SnCdSbP (space group Cc, #9)
functional: HSE06+D3
calculated band gap: 0.79 eV

Zn4Se3S (space group P-43m)
functional: hybrid DFT (HSE06)
calculated band gap: 2.50 eV

GaInBr4 (space group P2/c, #13)
functional: hybrid DFT (HSE06)
calculated band gap: 3.74 eV

WMn3O6 (space group R-3, #148)
functional: hybrid DFT (HSE06)
calculated band gap: 3.04 eV